According to DFT-PBEsol, a cluster of 6 Cu atoms on Si(111) with each top Si atom bonded to one CH₃ (lowest form found, unreacted with the surface) (remark: the same calculation in r2SCAN+rVV10 missed its lab check) has a formation energy per atom with respect to bulk metal of 1.80 eV, an energy released per atom on forming the adsorbed cluster from free gas-phase atoms (positive if exothermic) of 2.28 eV, an E_frag (4 + 2 atoms, fragments adsorbed) of 2.60 eV and an E_frag (3 + 3 atoms, fragments adsorbed) of 3.64 eV.